Ta2Sn3S3Se7 (P3m1) by DFT-LDA => density of states within about 0.4 eV of the Fermi energy 0.314 states/eV per atom
ZrTaSnS6 (Cm) by HSE => calculated E_gap 0.00 eV
C2H5Cl (P2_1/c), at 1 GPa by B3PW91 => calculated E_gap 7.50 eV
FeMnCo2Pt8 (P-31m) by r²SCAN+rVV10 => density of states within about 0.4 eV of the Fermi energy 0.845 states/eV per atom, spin polarization near the Fermi level -32.00 %, maximum site-projected spin moment 3.877 μ_B